{"formula": "Sr-Pd-Bi compound SrPd4Bi2", "sg": "I4/mcm, tetragonal", "xc": "r²SCAN+SOC", "DOS within ~0.4 eV of E_F [states/eV per atom]": 0.501}
{"formula": "Mn-Fe-Pd-Ni compound Mn2Fe3Pd3Ni2", "sg": "P4mm, tetragonal", "case": "platinum substituting for nickel (next to 4 Fe, 4 Mn and 4 Ni), 25% Pt doping", "xc": "AM05", "remark": "not the ground state", "DOS within ~0.4 eV of E_F [states/eV per atom]": 0.912, "spin polarization near the Fermi level [%]": -43.84, "total spin magnetic moment of the cell [μ_B]": 36.44, "largest local magnetic moment (spin contribution) [μ_B]": 3.624}
{"formula": "Hf4Bi2SbAs", "sg": "P-3m1", "xc": "PBEsol", "DOS within ~0.4 eV of E_F [states/eV per atom]": 0.320}
{"formula": "barium magnesium oxide (Ba3MgO)", "sg": "Pm-3m, cubic", "case": "neutral magnesium vacancy, 40-atom simulation cell", "xc": "HISS", "DOS within ~0.4 eV of E_F [states/eV per atom]": 0.698}
{"formula": "Hf4ZrSe5Te5", "sg": "P3m1, trigonal", "case": "neutral hafnium vacancy (site 2 of 4), 45-atom simulation cell", "xc": "SCAN+rVV10", "DOS within ~0.4 eV of E_F [states/eV per atom]": 0.199}
{"formula": "rock-salt TaC", "sg": "Fm-3m", "case": "In substituting for Ta, 1 in 27", "xc": "r²SCAN+SOC", "DOS within ~0.4 eV of E_F [states/eV per atom]": 0.272}
{"formula": "Nb2AlC MAX phase", "sg": "P63/mmc", "case": "Cr substituting for Nb, 1 in 16", "xc": "optB88-vdW", "DOS within ~0.4 eV of E_F [states/eV per atom]": 0.421}
{"formula": "yttrium chromium carbide (Y2Cr2C3)", "sg": "C2/m, monoclinic", "case": "nitrogen substituting for carbon (3-fold site), 1 in every 12 substituted", "xc": "HSE06", "DOS within ~0.4 eV of E_F [states/eV per atom]": 0.373}